First-principles data

α-cristobalite SiO₂(101) with a single-silanol density of 4.9 nm⁻², reaction O-InMe2* + H2Se → O-InMe(SeH)* + CH4 (co-reactant's ligand exchange; following O-H* + InMe3 → O-InMe2* + CH4; the grafted In is bonded to one O and one OH of the surface), slab area 1.63 nm² per cell
functional: transition-state theory on HSE06-D3(BJ)//r2SCAN+rVV10
remark: r2SCAN+rVV10 missed its lab check on barriers
lg(k/s⁻¹) for passage over the barrier from the adsorbed state at 300 °C: 5.1
lg(k/s⁻¹) for passage over the barrier from the adsorbed state at 400 °C: 6.0